DFT results

At the DFT (r2SCAN) level, Y₃NiIn₃Si₂ (yttrium nickel indium silicide) in P31m, #157 shows an electronic density of states near the Fermi level (within about 0.4 eV) of 0.458 states/eV per atom.

According to TM, Zr2NiAl8 in P4/mmm has an electronic density of states near the Fermi level (within about 0.4 eV) of 0.380 states/eV per atom.

According to DFT (r2SCAN), the point defect Ru_Nb in WC-type NbN (1 in every 18 substituted) has an electronic density of states near the Fermi level (within about 0.4 eV) of 0.145 states/eV per atom.

According to HSE06+D3(BJ), the point defect Nbᵢ⁰ in TaNb₂MoS₈ (tantalum niobium molybdenum sulfide) in P6̄m2, #187 (supercell size: 48 atoms) has an electronic density of states near the Fermi level (within about 0.4 eV) of 0.180 states/eV per atom, a spin polarisation near the Fermi level of -25.18 %, a net spin magnetic moment per cell of 3.905 μB and a largest single-site spin moment (m_max) of 0.597 μB.

At the DFT (PBEsol) level, Ga substituting for Sn in SnSi3 in C2/m (25% Ga) shows an electronic density of states near the Fermi level (within about 0.4 eV) of 0.119 states/eV per atom.

At the BEEF-vdW level, Y8GaGe3Te4 in R-3m shows an electronic density of states near the Fermi level (within about 0.4 eV) of 0.443 states/eV per atom.

According to DFT (r2SCAN), the point defect Ru_Ag in Ti-Ag compound Ti₂Ag in I4/mmm, #139 (1 in every 9 substituted) has an electronic density of states near the Fermi level (within about 0.4 eV) of 0.611 states/eV per atom.

At the DFT (r2SCAN) level, the point defect Mn_Rh⁰ in Ca-Mn-Rh compound Ca₂MnRh₃ in R3̄m, #166 (supercell size: 36 atoms) shows an electronic density of states near the Fermi level (within about 0.4 eV) of 0.578 states/eV per atom, a spin polarisation near the Fermi level of -2.54 %, a net spin magnetic moment per cell of 4.03 μB and a largest single-site spin moment (m_max) of 3.747 μB.